Computed values

1. an antiparallel bilayer of H-WTe2 on SnS2 midway between AbC AcA and AbC BaB stacking, sites lettered from the bottom, anions in capitals, strained to a common lattice: HSE06-D3(BJ) on r²SCAN+rVV10 geometries (remark: not checked against measurements; rough, as the gap is nearly or fully closed; sensitive to the layer spacing, which this method didn't relax) energy relative to AbC AcA stacking 49.74 meV per unit cell